Calculated properties

Formula & Case & Functional & Remark & Result \\
\hline
($\bar{1}$11)-oriented HfF$_{4}$ surface & top Hf atom (originally bonded to 6 F), 1.78 nm² surface cell & r2SCAN+rVV10 & - & atoms-in-molecules (AIM) Bader charge of Hf 2.89 e; shortest surface bond of the Hf atom 2.07 Å \\
non-crystalline HfOF$_{2}$ & top Hf atom (originally bonded to 6 F) carrying 4 H (the surface has 4 F fewer), 1.39 nm² surface cell & r2SCAN+rVV10 & one site of one small amorphous model & atoms-in-molecules (AIM) Bader charge of Hf 2.47 e; total Bader charge on the ligands -2.20 e; displacement of the Hf atom toward the vacuum -0.20 Å; shortest surface bond of the Hf atom 2.16 Å; remaining surface coordination of the Hf atom, ligands excluded 2 \\